Computed values

Compound  Space group  Theory  Highest vibration at Γ, without the longitudinal shift [cm⁻¹]
W$_9$Re  No. 123  DFT (r2SCAN)  210